Calculated properties

Q: What does DFT-r2SCAN give for an O atom (bonded to 1 In, 1 Ga and 1 Zn; 3.17 Å from the defect) at an O vacancy (charge 0; the missing O was bonded to 1 In, 1 Ga and 1 Zn; nearest metals Zn at 1.4 Å, Ga at 1.7 Å, In at 1.9 Å, Zn at 2.8 Å and Zn at 3.4 Å) in a-InGaZnO₄ (low density, 5.53 g/cc) (remark: such values missed their lab check; a learned potential made the glass)?
A: The quadrupole coupling C_Q of ¹⁷O is 6.08 MHz and the field-gradient asymmetry η is 0.06.